Compound & Space group & Functional & E_f [eV atom⁻¹] \\
\hline
Sm2MnIr2 & C2/m & PET-OMat-S (machine-learned potential) & -0.6 \\